Simulation summary

Calculations on arsenic substituting for silicon (4-fold site) in La2TiRh4Si3 (space group No. 21) (substituted fraction x = 1/9) with HSE06 hybrid DFT yield a D(E) averaged from about 0.4 eV below to about 0.4 eV above EF of 0.444 states/eV per atom.
With r2SCAN meta-GGA, we obtain for La substituting for Ba in BaNi3 (space group P63/mmc) (1 in 8) a D(E) averaged from about 0.4 eV below to about 0.4 eV above EF of 0.969 states/eV per atom.
Calculations on Ru2CoNi3Al6 (space group No. 156) with OFR2 yield a D(E) averaged from about 0.4 eV below to about 0.4 eV above EF of 0.490 states/eV per atom.
With HSE06 hybrid DFT, we obtain for Ca2RhPdN (space group No. 123) a D(E) averaged from about 0.4 eV below to about 0.4 eV above EF of 0.339 states/eV per atom.
Calculations on NbRh4Al5 (space group P4/mmm) with r2SCAN meta-GGA yield a D(E) averaged from about 0.4 eV below to about 0.4 eV above EF of 0.326 states/eV per atom.
With AM05, we obtain for Ta substituting for Nb in Nb2Cu3Si (space group P63/mmc) (1 in 12) a D(E) averaged from about 0.4 eV below to about 0.4 eV above EF of 0.977 states/eV per atom.
With HISS, we obtain for Sb substituting for Sn (next to 4 Ag, 2 Cu and 8 Ni) in Ni8AgCu3Sn4 (space group P4/mmm) (1 in 8) a D(E) averaged from about 0.4 eV below to about 0.4 eV above EF of 0.313 states/eV per atom.
Calculations on Sr2PtLi (space group Cm) with HSE06 hybrid DFT yield a D(E) averaged from about 0.4 eV below to about 0.4 eV above EF of 0.503 states/eV per atom.